According to DFT (r2SCAN), Sm2Ni3Si5 in Ibam has an ωp of 3.26 eV, a Fermi velocity vF (rms) of 5.18 ×10⁵ m/s, an interconnect figure of merit ρλ of 25.7 ×10⁻¹⁶ Ω m², an ωp,min of 2.55 eV, an ωp,max of 3.65 eV and a figure of merit ρλ along the optimal transport axis of 20.7 ×10⁻¹⁶ Ω m².